DFT results

(11-20)-oriented ordered Ga0.2Al0.8Sb surface (space group #160), thickness t = 4.4 Å | LDA | electron affinity χ 3.7 eV